First-principles data

| Formula | System | Method | Shortest Br–Cu bond length to the surface [Å] | max. Br-Cu bond length (adsorbate-substrate) [Å] | Vertical distance above the highest heavy atom of the adsorbate-free surface [Å] |
|---|---|---|---|---|---|
| clean Cu(111) surface | Br atom (bonded to 3 Cu of the surface) of adsorbed atomic Br, coverage = 1.14/nm2 | r²SCAN+rVV10 | 2.49 | 2.50 | 2.0 |